Computed values

Compound  Space group  System  Method  Remark  Result
ScAu2  I4/mmm  r2SCAN structure  LAK  -  ρ₀λ product along a (constant mean free path approximation) 15.9 ×10⁻¹⁶ Ω m²; (ρ₀λ)_c, constant mean free path 16.4 ×10⁻¹⁶ Ω m²; product of bulk resistivity and electron mean free path ρ0λ (constant λ, conductivity averaged over directions) 16.1 ×10⁻¹⁶ Ω m²
Nb4N5  I4/m, No. 87  r2SCAN-relaxed structure  r2SCAN + SOC  -  ρ₀λ product along a (constant mean free path approximation) 35.1 ×10⁻¹⁶ Ω m²; (ρ₀λ)_c, constant mean free path 7.12 ×10⁻¹⁶ Ω m²; product of bulk resistivity and electron mean free path ρ0λ (constant λ, conductivity averaged over directions) 15.2 ×10⁻¹⁶ Ω m²
Sr2Au6Ga3  R-3c, No. 167  r2SCAN-relaxed structure  r²SCAN  -  ρ₀λ product along a (constant mean free path approximation) 25.0 ×10⁻¹⁶ Ω m²; (ρ₀λ)_c, constant mean free path 31.1 ×10⁻¹⁶ Ω m²; product of bulk resistivity and electron mean free path ρ0λ (constant λ, conductivity averaged over directions) 26.7 ×10⁻¹⁶ Ω m²
Rh2Si  Pnma, No. 62  at the r2SCAN equilibrium geometry, lattice constants ordered b < a < c  LAK  -  ρ₀λ product along a (constant mean free path approximation) 16.1 ×10⁻¹⁶ Ω m²; ρ₀λ product along b (constant mean free path approximation) 16.0 ×10⁻¹⁶ Ω m²; (ρ₀λ)_c, constant mean free path 11.5 ×10⁻¹⁶ Ω m²; product of bulk resistivity and electron mean free path ρ0λ (constant λ, conductivity averaged over directions) 14.2 ×10⁻¹⁶ Ω m²
Li2MgIn  Fm-3m, No. 225  r2SCAN-relaxed structure  HSE06  -  ρ₀λ product (constant mean free path approximation) 11.6 ×10⁻¹⁶ Ω m²
Zr3Pd4  R-3, No. 148  r2SCAN-relaxed structure  LAK  -  ρ₀λ product along a (constant mean free path approximation) 26.8 ×10⁻¹⁶ Ω m²; (ρ₀λ)_c, constant mean free path 15.1 ×10⁻¹⁶ Ω m²; product of bulk resistivity and electron mean free path ρ0λ (constant λ, conductivity averaged over directions) 21.3 ×10⁻¹⁶ Ω m²
ScRh3B  Pm-3m  r2SCAN structure  PBEsol  -  ρ₀λ product (constant mean free path approximation) 12.2 ×10⁻¹⁶ Ω m²
Na3AgIn2  Fd-3m, No. 227  r2SCAN-relaxed structure  r2SCAN + SOC  -  ρ₀λ product (constant mean free path approximation) 34.3 ×10⁻¹⁶ Ω m²
A15 Mo3Al  Pm-3n  -  r2SCAN + SOC  not checked against measurements  ρ₀λ product (constant mean free path approximation) 14.5 ×10⁻¹⁶ Ω m²
Ni2In3  P-3m1  -  LAK  not checked against measurements  ρ₀λ product along a (constant mean free path approximation) 13.5 ×10⁻¹⁶ Ω m²; (ρ₀λ)_c, constant mean free path 21.2 ×10⁻¹⁶ Ω m²; directionally averaged resistivity–mean free path product, constant-λ approximation 15.3 ×10⁻¹⁶ Ω m²
Zr2NiP  P2_1/m, No. 11  at the r2SCAN equilibrium geometry, lattice constants ordered b < a < c  r²SCAN  -  product of bulk resistivity and electron mean free path ρ0λ (constant λ, conductivity averaged over directions) 18.1 ×10⁻¹⁶ Ω m²
LuNiB4  Pbam  r2SCAN structure, axes c < a < b  LAK  -  ρ₀λ product along a (constant mean free path approximation) 19.1 ×10⁻¹⁶ Ω m²; ρ₀λ product along b (constant mean free path approximation) 31.7 ×10⁻¹⁶ Ω m²; (ρ₀λ)_c, constant mean free path 10.7 ×10⁻¹⁶ Ω m²; product of bulk resistivity and electron mean free path ρ0λ (constant λ, conductivity averaged over directions) 16.9 ×10⁻¹⁶ Ω m²
FeB-type HfSi  Pnma  -  RPBE  not checked against measurements  ρ₀λ product along a (constant mean free path approximation) 32.5 ×10⁻¹⁶ Ω m²; ρ₀λ product along b (constant mean free path approximation) 29.5 ×10⁻¹⁶ Ω m²; (ρ₀λ)_c, constant mean free path 33.8 ×10⁻¹⁶ Ω m²; directionally averaged resistivity–mean free path product, constant-λ approximation 31.8 ×10⁻¹⁶ Ω m²
HfMoP  P-62m  r2SCAN structure  r²SCAN  -  ρ₀λ product along a (constant mean free path approximation) 39.8 ×10⁻¹⁶ Ω m²; (ρ₀λ)_c, constant mean free path 16.8 ×10⁻¹⁶ Ω m²; product of bulk resistivity and electron mean free path ρ0λ (constant λ, conductivity averaged over directions) 27.3 ×10⁻¹⁶ Ω m²
BaIr2B2  I4/mmm  r2SCAN structure  LAK  -  ρ₀λ product along a (constant mean free path approximation) 22.8 ×10⁻¹⁶ Ω m²; (ρ₀λ)_c, constant mean free path 41.1 ×10⁻¹⁶ Ω m²; product of bulk resistivity and electron mean free path ρ0λ (constant λ, conductivity averaged over directions) 26.8 ×10⁻¹⁶ Ω m²
LaPd2As2  I4/mmm, No. 139  r2SCAN-relaxed structure  r²SCAN  -  ρ₀λ product along a (constant mean free path approximation) 22.0 ×10⁻¹⁶ Ω m²; (ρ₀λ)_c, constant mean free path 14.6 ×10⁻¹⁶ Ω m²; product of bulk resistivity and electron mean free path ρ0λ (constant λ, conductivity averaged over directions) 18.9 ×10⁻¹⁶ Ω m²
Na3B20  Cmmm  r2SCAN structure, axes c < a < b  r²SCAN  -  ρ₀λ product along a (constant mean free path approximation) 22.8 ×10⁻¹⁶ Ω m²; ρ₀λ product along b (constant mean free path approximation) 63.8 ×10⁻¹⁶ Ω m²; (ρ₀λ)_c, constant mean free path 44.9 ×10⁻¹⁶ Ω m²; product of bulk resistivity and electron mean free path ρ0λ (constant λ, conductivity averaged over directions) 36.7 ×10⁻¹⁶ Ω m²
RuAl6  Cmcm, No. 63  at the r2SCAN equilibrium geometry, lattice constants ordered b < a < c  HSE06  -  ρ₀λ product along a (constant mean free path approximation) 72.1 ×10⁻¹⁶ Ω m²; ρ₀λ product along b (constant mean free path approximation) 16.6 ×10⁻¹⁶ Ω m²; (ρ₀λ)_c, constant mean free path 21.9 ×10⁻¹⁶ Ω m²; product of bulk resistivity and electron mean free path ρ0λ (constant λ, conductivity averaged over directions) 25.0 ×10⁻¹⁶ Ω m²
Y3Cu4Sn4  Immm, No. 71  relaxed using the r2SCAN functional, a the shortest axis and c the longest  LAK  -  ρ₀λ product along a (constant mean free path approximation) 24.7 ×10⁻¹⁶ Ω m²; ρ₀λ product along b (constant mean free path approximation) 35.4 ×10⁻¹⁶ Ω m²; (ρ₀λ)_c, constant mean free path 50.5 ×10⁻¹⁶ Ω m²; product of bulk resistivity and electron mean free path ρ0λ (constant λ, conductivity averaged over directions) 33.9 ×10⁻¹⁶ Ω m²
Ag2ScAl  Fm-3m, No. 225  -  r²SCAN  not checked against measurements  ρ₀λ product (constant mean free path approximation) 14.1 ×10⁻¹⁶ Ω m²
ScCuSi  Pnma  r2SCAN structure, axes b < a < c  HSE06  -  ρ₀λ product along a (constant mean free path approximation) 71.4 ×10⁻¹⁶ Ω m²; ρ₀λ product along b (constant mean free path approximation) 38.5 ×10⁻¹⁶ Ω m²; (ρ₀λ)_c, constant mean free path 37.9 ×10⁻¹⁶ Ω m²; product of bulk resistivity and electron mean free path ρ0λ (constant λ, conductivity averaged over directions) 45.2 ×10⁻¹⁶ Ω m²
Hf2Pt3  I4/mmm, No. 139  r2SCAN-relaxed structure  HSE06  the lattice has imaginary phonons at 295 K in one or more functionals  ρ₀λ product along a (constant mean free path approximation) 11.3 ×10⁻¹⁶ Ω m²; (ρ₀λ)_c, constant mean free path 22.4 ×10⁻¹⁶ Ω m²; product of bulk resistivity and electron mean free path ρ0λ (constant λ, conductivity averaged over directions) 13.5 ×10⁻¹⁶ Ω m²
La3Tl5  Cmcm, No. 63  at the r2SCAN equilibrium geometry, lattice constants ordered b < a < c  r²SCAN  -  ρ₀λ product along a (constant mean free path approximation) 30.7 ×10⁻¹⁶ Ω m²; ρ₀λ product along b (constant mean free path approximation) 35.7 ×10⁻¹⁶ Ω m²; (ρ₀λ)_c, constant mean free path 30.7 ×10⁻¹⁶ Ω m²; product of bulk resistivity and electron mean free path ρ0λ (constant λ, conductivity averaged over directions) 32.2 ×10⁻¹⁶ Ω m²
LiPt3B  P-62m, No. 189  r2SCAN-relaxed structure  r²SCAN  -  ρ₀λ product along a (constant mean free path approximation) 27.0 ×10⁻¹⁶ Ω m²; (ρ₀λ)_c, constant mean free path 6.37 ×10⁻¹⁶ Ω m²; product of bulk resistivity and electron mean free path ρ0λ (constant λ, conductivity averaged over directions) 13.0 ×10⁻¹⁶ Ω m²